First-principles data

BaZrAs2 (R-3m) by r2SCAN+rVV10 -> mean interband ε2 from 800 to 2500 nm 13
Au6Cu2Pt (#12) by r²SCAN -> mean interband ε2 from 800 to 2500 nm 20
BaRh5P3 (Cmcm) by r²SCAN -> mean interband ε2 from 800 to 2500 nm 34
AuCTiZr2 (#123) by r²SCAN -> mean interband ε2 from 800 to 2500 nm 19
Al3Cu2Hf3Pd (#189) by r²SCAN -> mean interband ε2 from 800 to 2500 nm 34
Fe2P2Yb (#139) by r²SCAN -> mean interband ε2 from 800 to 2500 nm 27
AlMn2Ti (#123) by r²SCAN -> mean interband ε2 from 800 to 2500 nm 27
As3SbSc8Te4 (#166) by r²SCAN -> mean interband ε2 from 800 to 2500 nm 6.6
CoNi2S6 (#12) by r2SCAN+rVV10 -> mean interband ε2 from 800 to 2500 nm 19
Al4CuY5 (#123) by r²SCAN -> mean interband ε2 from 800 to 2500 nm 26
IrNbSr (#129) by r²SCAN -> mean interband ε2 from 800 to 2500 nm 10
ordered Au3In0.75Al0.25 (#123) by r²SCAN -> mean interband ε2 from 800 to 2500 nm 12
CNTi4 (#14) by r²SCAN -> mean interband ε2 from 800 to 2500 nm 22
Zr5Ge3B (P63/mcm) by r²SCAN -> mean interband ε2 from 800 to 2500 nm 22
Al2Sc5 (#166) by r²SCAN -> mean interband ε2 from 800 to 2500 nm 36
Al3Mn (#139) by r²SCAN -> mean interband ε2 from 800 to 2500 nm 41
TiV3Ga2C2 (P3m1) by r²SCAN -> mean interband ε2 from 800 to 2500 nm 29
Sc2Pd8P (Immm) by r²SCAN -> mean interband ε2 from 800 to 2500 nm 28
C3Ti5Zr (#12) by r²SCAN -> mean interband ε2 from 800 to 2500 nm 22
Ba2BiInSb (#11) by r2SCAN+rVV10 -> mean interband ε2 from 800 to 2500 nm 5.4
B3CaMo (#11) by r²SCAN -> mean interband ε2 from 800 to 2500 nm 31
Pt3Sr2Zn (#194) by r²SCAN -> mean interband ε2 from 800 to 2500 nm 34
MnPt2 (Cmcm) by r²SCAN -> mean interband ε2 from 800 to 2500 nm 45
tetragonal Mo5Si3 (#140) by r²SCAN -> mean interband ε2 from 800 to 2500 nm 61